- AlB2-type PuB2 (space group P6/mmm), +1% uniaxial strain along [0001]: PBEsol (remark: not the ground state) mean transverse strain -0.267 %
- AlSiO₃ (space group P3̄1m, #162), +2% uniaxial strain along [1-100]: HSE06 mean transverse strain -0.460 %
- AlB2-type hafnium diboride, +3% uniaxial strain along [0001]: r2SCAN mean transverse strain -0.490 %
- RbCuMnTe₂ (space group I4̄m2, #119), +1.2% uniaxial strain along [001]: HSE06 mean transverse strain -0.226 %